MACE-MPA-0 (machine-learned potential) gives a neutral Zn vacancy in stannite InZn2CuSe4 (32-atom supercell, referenced to the pure elements) a formation energy of 1.79 eV.

GGA-PBEsol gives a neutral Pb vacancy in Pb3SnTe4 (space group Pm-3m, No. 221) (32-atom supercell, referenced to the pure elements) a formation energy of 1.84 eV.

DFT-LDA predicts that a neutral Ge vacancy (next to 2 Ge and 2 Si) in Ge5Si (space group Cm, No. 8) (30-atom host supercell, Si-rich regime) has a formation energy of 3.18 eV.

PET-MAD-S 1.6 (machine-learned potential) gives a neutral Zr vacancy in rock-salt ZrN (space group Fm-3m) (32-atom cell, Zr-rich) a formation energy of 2.92 eV.

GGA-PBEsol predicts that a neutral O vacancy (site 1 of 3) in CaSO4 (space group Pmn21, No. 31) (24-atom supercell, referenced to the pure elements) has a formation energy of 3.06 eV.

PBE+D3(BJ) gives a neutral Te vacancy (site 2 of 6) in Bi3SbTe6 (space group P1, No. 1) (30-atom supercell, referenced to the pure elements) a formation energy of 1.92 eV.

AM05 gives a neutral La-on-Al antisite in LaAlSi (space group I41md) (30-atom cell, from the pure elements) (remark: doubtful: it includes the strain energy of another functional's geometry) a formation energy of 2.18 eV.

PW91 gives neutral interstitial Sn in SnGeSi14 (space group P-42m, No. 111) (32-atom supercell, referenced to the pure elements) (remark: doubtful: it includes the strain energy of another functional's geometry) a formation energy of 4.43 eV.

GGA-PBE predicts that a neutral In vacancy in B1 InN (32-atom host supercell, In-rich regime) has a formation energy of 3.55 eV.

LAK predicts that a neutral In antisite on the Al site (site 1 of 2) in Al2GaIn2P5 (space group Cm, No. 8) (30-atom supercell, referenced to the pure elements) (remark: doubtful: it includes the strain energy of another functional's geometry) has a formation energy of 0.65 eV.

GGA-PBE predicts that a neutral O vacancy (next to 2 Co, 3 Na and 1 Sn) in SnCoNa2O4 (space group C2/m, No. 12) (32-atom supercell, referenced to the pure elements) has a formation energy of 3.80 eV.

PET-OMat-S (machine-learned potential) predicts that a neutral La interstitial in La4Sb3 (space group I-43d) (28-atom cell, La-rich) has a formation energy of 2.27 eV.

r²SCAN gives a neutral Hf antisite on the Zr site (site 1 of 2) in Zr3HfO8 (space group Amm2, No. 38) (24-atom supercell, referenced to the pure elements) (remark: doubtful) a formation energy of -0.31 eV.

MACE-MPA-0 (machine-learned potential) gives neutral interstitial O in SiO2 (space group P6322, No. 182) (36-atom host supercell, O-rich regime) a formation energy of 2.51 eV.

r²SCAN gives a neutral Se vacancy in a sheet of GeSSe (36-atom supercell, referenced to the pure elements) (remark: doubtful: it includes the strain energy of another functional's geometry) a formation energy of 0.24 eV.

vdW-DF-cx predicts that a neutral vacancy (site 2 of 2) in graphite (C) (space group P63/mmc, No. 194) (36-atom supercell, referenced to the pure elements) (remark: doubtful: it includes the strain energy of another functional's geometry) has a formation energy of 7.92 eV.